Simulation summary

O vacancy near the interface of SiO₂ on polar 4H-SiC surfaces, 3.4 Å into the amorphous SiO₂ from interface 1, the Si face (0001) of 4H-SiC against SiO₂, site bonded to 2 Si by HISS (remark: one site in one model; the same calculation in HSE06 missed its lab check) → transition level above valence band of 4H-SiC (+2/0) 1.30 eV